Simulation summary

- VN (P-6m2), interstitial Li: r2SCAN Bader charge on Li 0.75 e, atomic magnetic moment of lithium 0 μB, V_rel 6.3 Å³, d_min(Li-N) 1.66 angstrom, d_min(Li-V) 2.13 angstrom
- germanium, B–Li complex (B_{Ge}–Li_{i}), at the measured lattice, charge 0, atom: Li with 1 B at 2.29 Å and 9 Ge at 2.53 to 2.91 Å, part of the defect: r2SCAN ground-state partial charge on lithium from Bader analysis 0.83 e
- intermetallic ScAl (Pm-3m), Li at the Al position (LiAl): r2SCAN Bader charge on Li 0.82 e, atomic magnetic moment of lithium 0 μB, V_rel 2.1 Å³, d_min(Li-Sc) 2.90 angstrom, d_min(Li-Al) 3.33 angstrom